| Formula | Space group | System | Functional | Wavenumber of the lowest-lying optical phonon at the Brillouin zone centre (negative if imaginary) [1/cm] |
|---|---|---|---|---|
| W2IrRu intermetallic | No. 139 | keeping the W2IrCo lattice | r²SCAN | 149.5 |